First-principles data

Within transition-state theory on r²SCAN+rVV10, MoO2Cl2 adsorbed on a full inhibitor layer of benzoic acid (bound by PhCOOH + OH* → C7H5O2* + H2O; 3.4 per nm²), less one molecule per cell, on OH-terminated amorphous SiO2 (4.1 OH nm⁻²) (surface cell area 1.45 nm²) (remark: not checked against measurements; one patch of a glass that a learned potential made; the slab has a lower form; with estimated vibrations) is found to have an Arrhenius activation energy Ea,des for desorption of the intact molecule, T = 400 °C of 0.92 eV.
The reaction Mo(MeCp)(CO)2(NO) → O* + C8H7MoNO2* (Mo(MeCp)(CO)2(NO) = dicarbonyl(methylcyclopentadienyl)(nitrosyl)molybdenum) at a full inhibitor layer of aniline (bound by aniline → C6H6N* + ½ H2; 4.5 per nm²), less one molecule per cell, on pristine (100) surface of TiN (surface cell area 1.78 nm², p = 10 Pa) was studied in transition-state theory on r²SCAN+rVV10 (remark: not checked against measurements; from a constrained structure, not a true saddle; its electronic state is in doubt; the top may be a constrained point on the way into the layer; with estimated vibrations), where its activation energy for reaction out of the adsorbed state from the Arrhenius equation at 250 °C equals 0.59 eV, its log10 of the prefactor of the reaction from the adsorbed state in s⁻¹ at 250 °C equals 12.1 and its log10(k/s⁻¹) from the adsorbed state at 250 °C equals 6.3.
The reaction C12H28NSi* + H2O → SiMe2(nOct)(NMe2) + OH* at a full inhibitor layer of (dimethylamino)dimethyl(octyl)silane (bound by SiMe2(nOct)(NMe2) → SiC12H28N* + ½ H2; 1.3 per nm²) on bare copper(111) (surface cell area 1.48 nm², p = 10 Pa) was studied in transition-state theory on optB88-vdW//r²SCAN+rVV10 (remark: r2SCAN+rVV10 missed its lab check on layers' densities and losses), where its EA (Arrhenius) for volatile product desorption at 250 °C equals 1.85 eV and its lg(k_des/s⁻¹) for gaseous product desorption, T = 250 °C equals 1.8.
Within ωB97M-V//r²SCAN+rVV10, tetrakis(dimethylamido)hafnium adsorbed on a full inhibitor layer of phenylphosphonic acid (bound by PhPO3H2 + OH* → PC6H5O3* + H* + H2O; 3.3 per nm²), less one molecule per cell, on OH-terminated amorphous HfO2 (6.7 OH nm⁻²) (surface cell area 1.19 nm²) (remark: not checked against measurements; one patch of a glass that a learned potential made) is found to have an energy change on adsorption of the intact molecule (negative if bound) of -1.17 eV.